{"compound": "HfZrO4", "space_group": "Pc", "system": "Fe on Hf's site, polar orthorhombic phase, Hf and Zr in alternate (001) planes, charge +1, spin 5/2, about C1 symmetry, nucleus: Zr with 7 O at 2.03 to 2.25 Å, 3.31 Å from the atom with the most spin", "method": "DD-PBE0 on HSE06 geometries", "remark": "hardly checked against measurements for such a metal; a lower, rearranged state exists; the isotropic part is numerically unsure by about 3 MHz; the isotropic part lacks core polarization", "a_iso(⁹¹Zr) [MHz]": -2.16}
{"compound": "monoclinic ZrO2", "space_group": "P21/c, monoclinic", "system": "vacancy–La defect pair (v(O)–La(Zr)), charge 0, spin 1/2, on the O site with 3 Zr at a mean 2.09 Å, about C1 symmetry, nucleus: Zr with 6 O at 2.07 to 2.17 Å, 3.6 Å from the atom with the most spin", "method": "hybrid DFT (HSE06)", "remark": "hardly checked against measurements for such a metal; much of the isotropic part may be the PAW potential's error; the isotropic part is numerically unsure by about 3 MHz; the orbital term is left out, and may be large; the isotropic part lacks core polarization", "a_iso(⁹¹Zr) [MHz]": -84.3}